P63/mmc Hf(10-10) on Pmn21 Cu2CdSiSe4(010), fit 4 / r2SCAN+rVV10 (remark: this method failed a lab check: work of separation) / work of separation: 2.58 J/m²